Calculated properties

formula  space group  case  expt.  theory  remark  result
B19 MoIr  #51  -3% uniaxial strain along [001], other dimensions held  -  GGA-PBEsol  without LO-TO splitting  maximum zone-center phonon frequency (no LO-TO splitting) 255 1/cm
Ti₆PtAs₂  #189  -  -  GGA-PBEsol  -  electron-phonon resistivity at 300 K 50.4 μΩ cm
CaGa₂SiP₃N  #8  -  -  OFR2  doubtful: the cell and its end members may not have kept one structure  mixing energy relative to CaGa₂SiN₄ and CaGa₂SiP₄ in the I4̄2m structure 20.13 meV/atom
ScInSSe  #160  -  -  PET-OMat-S (machine-learned potential)  without LO-TO splitting  maximum zone-center phonon frequency (no LO-TO splitting) 279 1/cm
LaSc₂AlN₄  #47  -  -  r²SCAN+SOC  -  E_f -1.55 eV per atom
MoW₂Ru₉  #164  -  -  PET-MAD-S 1.6 (machine-learned potential)  -  cell volume per atom 14.1 Å^3/atom
CsKAuSb  #11  at 2 GPa  -  RS-DDH  -  calculated bandgap 1.47 eV
BaSi₂  #191  -  -  GGA-PBEsol  -  min. optical phonon freq. at Γ (imag. as negative) -80.82 1/cm
Pd₂Ni₄ZnCd₅  #139  -  -  r²SCAN  -  min. optical phonon freq. at Γ (imag. as negative) 72.21 1/cm
MgHg₃S₃Te  #31  -  -  MACE-MPA-0 (machine-learned potential)  -  E_f -0.41 eV per atom
MgAgAs-type LuNiSb  -  -  -  GGA-PBEsol  -  calculated bandgap 0.21 eV
GaAs  -  -1% biaxial strain in the (110) plane  unstrained GaAs (cubic, F-43m): density 5.318 g/cm³ (300 K)  r²SCAN  -  density 5.356 g/cc; ⟨d_NN⟩ 2.437 Å; shortest Ga–neighbor distance in the first coordination shell 2.437 Å; largest Ga–ligand distance in the first coordination shell 2.448 Å; (110) out-of-plane strain 0.550 %
CsNaAuBi  #40  -  -  GGA-PBEsol  without LO-TO splitting  maximum zone-center phonon frequency (no LO-TO splitting) 154 1/cm
Sr₂CaIn₃Bi₆  #12  +1.5% shear strain between [001] and [010]  -  GGA-PBEsol  -  near-Fermi-level density of states (DOS, window half-width ≈ 0.4 eV) 0.458 states/eV per atom; E_strain 0.369 meV/atom; shearing stress 0.246 GPa
Ta4Nb3  P6/mmm  -1.2% biaxial strain in the (0001) plane  -  SCAN  -  near-Fermi-level density of states (DOS, window half-width ≈ 0.2 eV) 0.855 states/eV per atom
VPSe  #71  -  -  GGA-PBEsol  -  B_0 137 GPa
WPdPt  #63  +3.6% biaxial strain in the (100) plane, other dimensions held  -  PET-MAD-S 1.6 (machine-learned potential)  -  min. optical phonon freq. at Γ (imag. as negative) 61.74 1/cm
GeCu₂O₄  #15  -  -  GGA-PBEsol  without LO-TO splitting  maximum zone-center phonon frequency (no LO-TO splitting) 728 1/cm
Hf₄IrAg  #123  -  -  HSEsol  -  cell volume per atom 19.3 Å^3/atom
RbCdInCl₆  #149  -  -  HSE06+BSE  -  binding energy E_b of the lowest-energy direct exciton 1.352 eV; optical gap (lowest bright exciton) 4.029 eV; refractive index at 589 nm including excitonic effects 1.840
La5ScIn2N2  I4/mmm  -  -  r²SCAN  -  calculated bandgap 0.00 eV
alpha-MoB  -  +1.6% biaxial strain in the (100) plane, other dimensions held  -  MACE-MPA-0 (machine-learned potential)  -  min. optical phonon freq. at Γ (imag. as negative) 129.1 1/cm
K₃In₂Br₅  #139  +2.25% shear strain between [110] and [001]  -  HSE  -  ⟨d_NN⟩ 3.332 Å; shortest K–neighbor distance in the first coordination shell 3.327 Å; largest K–ligand distance in the first coordination shell 3.344 Å
TiMoCo₆  #123  on the lattice of TiMoRu6  -  GGA-PBEsol  doubtful  ⟨d_NN⟩ 2.641 Å; mean distance between the cobalt site and the 12 closest atoms 2.694 Å
SrCd₃O₄  #221  -  -  vdW-DF-C09  -  near-Fermi-level density of states (DOS, window half-width ≈ 0.2 eV) 0.172 states/eV per atom
FeB  #187  -  -  r²SCAN+SOC  -  near-Fermi-level density of states (DOS, window half-width ≈ 0.2 eV) 0.409 states/eV per atom
YCuSi  P-6m2  -  -  SevenNet-l3i5 (machine-learned potential)  -  E_f -0.65 eV per atom
Cs2Rb2OAt2  I4/mmm  -  -  r²SCAN+D3(BJ)  -  E_f -1.56 eV per atom
Mg₂Zn₂Se₃Te  #6  -  -  B1WC  -  calculated direct band gap 2.348 eV
TiSiO4  Cmmm  +1.5% shear strain between [010] and [001]  -  PET-MAD-S 1.6 (machine-learned potential)  -  E_strain 0.826 meV/atom; shearing stress 1.955 GPa
HfTaTi₂N₄  #25  -  -  LDA (VWN)  -  calculated bandgap 0.00 eV
In₂AlGaAs₂Sb₂  #6  -  -  AM05  -  E_f -0.16 eV per atom